Q: What does ωB97M-V/C-PCM//B3LYP-D4 give for the aqueous cleavage of the B-O bond of B(OH)F-OSi(OH)3 (a cluster model of borosilicate glass) by F⁻ with NH4⁺ (3 additional explicit water molecules, 1 M preassociated etchant, associative pathway) (remark: this method missed its lab check; the change with temperature is unreliable; rough, as its top isn't a saddle)?
A: The base-10 logarithm of the per-bond Eyring rate in s⁻¹ at 80 °C and a pre-associated etchant concentration of 1 mol L⁻¹ is 1.0.

Q: What does DFT (r2SCAN) give for the recoil ejection of F from the surface of initially bare diamond(100), with symmetric dimers (2×1), then modified (added F: 15.8 per nm²) (topmost F, bonded to 1 surface C atom, initial velocity along the outward normal, 1.01 nm² supercell, T = 0 K)?
A: The initial length of the F–C bond to the surface is 1.36 Å and the Bader charge on the kicked F atom before the kick is -0.63 e.

Q: What does ωB97M-V/SMD//B3LYP-D4 give for the aqueous-phase reaction SiH₃-SiH₃ + OH⁻ (Si–Si cleavage, Si cluster model) (with 4 extra explicit water molecules and 1 M etchant, via an associative route) (remark: this method missed its lab check)?
A: The electronic energy of the post-reaction complex with respect to the separated reactants is -129.9 kJ/mol.

Task: estimate the ωB97X-D3(BJ) result for the gas-phase protolysis PtClF(CO)2 + HF → PtF2(CO)2 + HCl.
Answer: molar activation entropy from infinitely separated reactants along the singlet reaction path at 1 bar and 298 K -142.9 J/(mol K) and change in zero-point energy on going from the free reactants to the singlet transition state -1.6 kJ/mol

Task: estimate the HSE06 on r²SCAN geometries result for an H atom (neighbours In at 1.95 Å (which has 5 O), In at 1.98 Å (5 O), In at 2.18 Å (5 O); nearest O at 2.74 and 2.74 Å) at an O vacancy holding one H (charge +1; as H on metal; the missing O was bonded to 3 In; nearest metals In at 1.9 Å, In at 2.0 Å, In at 2.1 Å, In at 3.6 Å and In at 3.7 Å) in indium zinc oxide (amorphous, 5 In per 1 Zn) (remark: such values missed their lab check, which had only other elements; a learned potential made the glass).
Answer: ²H quadrupole coupling C_Q (eQV_zz/h) 0.042 MHz and EFG asymmetry parameter η 0.89

Q: What does PBEsol on HSE06 geometries give for a complex of a Ga substitutional on In and a N substitutional on O in bixbyite indium sesquioxide (Ia3̄, No. 206) (charge +3, spin 1, on the In site with 6 O at a mean 2.19 Å, about C1 symmetry, nucleus: In with 5 O at 2.08 to 2.17 Å, 2.9 Å from the atom with the most spin) (remark: the ground state is unsure)?
A: The quadrupolar coupling constant C_Q of ¹¹⁵In is 300 MHz and the atomic spin population (Voronoi partitioning) is 0.013 electrons.

Q: What does DFT (r2SCAN) give for an O atom (bonded to 1 In and 2 Ga; 1.79 Å from the defect) at interstitial H (charge +1; as a hydroxyl; nearest metals Zn at 2.4 Å, Ga at 2.4 Å, In at 2.6 Å, In at 2.6 Å and In at 2.7 Å) in amorphous 1:2:1 indium-gallium-zinc oxide (remark: not checked against measurements; a learned potential made the glass; without the cell's charged background, about 0.2 eV higher per unit of positive charge; with the core hole its sign may differ)?
A: The initial-state oxygen 1s core-electron binding energy minus its mean value in the film without defects is 0.55 eV and the initial-state O 1s core-level binding energy shift relative to the same atom in the defect-free structure is 0.47 eV.

Q: What does r²SCAN+rVV10 give for a supported Mn_4 cluster on bare NiAl(110) (lowest-energy geometry found, no chemical reaction with the support) (remark: this method missed its lab check)?
A: The E_b/n relative to isolated adatoms (positive = attractive) is 0.08 eV, the detachment energy of one atom to an isolated adatom is 0.14 eV, the binding energy per atom relative to free atoms (positive = bound) is 2.99 eV and the fragmentation energy into adsorbed clusters of 2 and 2 atoms is 0.24 eV.

Q: What does optB88-vdW//rev-vdW-DF2 give for the reaction Ir(EtCp)(cod)* → Ir(cyclo[C(CHCH3)CHCHCHCH])(cod)* + H* on Ir(211) precovered with 7.7 NH per nm² (1.82 nm² cell, cod: 1,5-cyclooctadiene) (remark: the same calculation in rev-vdW-DF2 missed its lab check on clean surfaces' barriers)?
A: The energy of the activated complex relative to the reactant in the gas phase is 0.21 eV.

Task: estimate the ωB97X-D3(BJ) result for the reactant complex of the gas-phase protolysis PtCl2(CO)2 + H2O2 → Pt(OOH)Cl(CO)2 + HCl (singlet).
Answer: H-Cl internuclear distance for the bond formed in going from reactants to products 2.28 Å and Mayer bond order of the new H–Cl bond made by the reaction 0.09

Task: estimate the r²SCAN+rVV10 result for a shorted capacitor of polar (Pca21) Hf0.5Zr0.5O2 (001) between CoAl(110) electrodes (8 cation planes thick, ordered alloy, CsCl-type CoAl strained to fit the film, abrupt single-domain model, polarization counted from cubic fluorite, polarized from bottom to top, with one O vacancy in the outermost layer at the top interface, one per 79 Å², neutral cell) (remark: not checked against measurements; the electrode is strained by up to 6.9%; the defect may be spread over several sites).
Answer: post-relaxation distance from the vacant lattice site to the closest Zr 2.41 Å, post-relaxation distance from the vacant lattice site to the closest O 1.69 Å, post-relaxation distance from the vacant lattice site to the closest Hf 1.78 Å and post-relaxation distance from the vacant lattice site to the closest Al 2.53 Å

Task: estimate the r²SCAN+rVV10 result for the removal of one surface atom as H2O(g) on initially bare (110)-oriented rutile SnO₂ after a surface uptake of 3.1 × 10¹⁴ HBr/cm² (1.29 nm² surface cell) (remark: not checked against measurements; an upper bound; sensitive to the slab's thickness).
Answer: lowest-energy removal cost among the sites examined, any ligands taken off the surface 2.39 eV